First-principles data

Calculations on the reaction SiCl2* → SiCl* + Cl* (decomposition of an adsorbed fragment; the group's Cl moves to a surface Ge atom that is bonded to its site) bridging neighbouring atoms of two dimers in one row (Ge and Ge) on otherwise clean Ge(001)-(2×1) surface (2.56 nm² surface cell) with r2SCAN+rVV10 (remark: this method missed its lab check on barriers) yield a reaction barrier of 0.67 eV and a backward reaction barrier of 0.65 eV.

With rev-vdW-DF2//r2SCAN+rVV10, we obtain for the reaction AsH3(g) → AsH2* + H* (dissociative adsorption; AsH2 goes to the Si atom and H to the Ge atom) at two bonded surface atoms (bare Si and bare Ge) on otherwise H-covered Si(110) (1.25 nm² cell) (remark: r2SCAN+rVV10 missed its lab check on barriers) a transition-state energy relative to the adsorbed state of 0.55 eV, an apparent barrier referenced to separated reactants of -0.09 eV and a backward reaction barrier of 1.73 eV.